Computed values

PuPb2TlBr8 (P2/m) by r2SCAN+U => volume 38.1 Å³ per atom
Al4Ga3Ca (P4/mmm) by r²SCAN => reflectance (450 nm) 71 %, reflectance (550 nm) 60 %, reflectance (633 nm) 65 %, reflectance (650 nm) 66 %
ordered K1.5Na0.5NpO3 (C2/c) by r²SCAN => theoretical least direct gap 1.37 eV
GaAg2MgSr (Imm2) by r²SCAN => plasma frequency 5.42 eV, rms Fermi velocity 6.96 ×10⁵ m/s, resistivity times mean free path 12.8 ×10⁻¹⁶ Ω m², lowest plasma frequency 4.82 eV, highest plasma frequency 5.79 eV, resistivity times mean free path along best axis 12.2 ×10⁻¹⁶ Ω m²
BaCuSe2O6 (C2/c) by HSE06 => theoretical least direct gap 4.10 eV
Ru4FeSc3 (P4/mmm) by r²SCAN => states at the Fermi level 0.73 per eV per atom
IrNi3 (Pnma) by r²SCAN => log moment slope with log volume 1.13, hydrostatic bulk modulus 243 GPa
Mn15SnO24 (R-3) by r2SCAN+U => magnetisation 1.64 T, spin polarisation at Fermi level 100 %